DFT results

Calculations on Fe2SrO6 [P6_3/mcm, no. 193] (cell parameters taken from SrRu2O6) with r²SCAN yield a single-crystal elastic constant C44 of 28.99 GPa, a max. atomic spin moment m_s of 2.699 Bohr magnetons, a Poisson's ratio (Hill) of 0.243, a longitudinal wave velocity of the polycrystalline aggregate of 5.441 km s⁻¹, a polycrystalline transverse sound velocity of 3.168 km s⁻¹ and a θ_D from the mean sound velocity of 437.0 K.